cubic Ti4Cu3O12 [Im-3], Hf substituting for Ti, 1 out of 8 by DFT-r2SCAN → density of states within about 0.4 eV of the Fermi level 0.303 states/eV per atom